First-principles data

## monoclinic NiPS3 (nickel thiophosphate) (C2/m), +2% uniaxial strain parallel to [100]
PBE+D3(BJ) results
remark: not the ground state
net magnetization: 0.38 μB/atom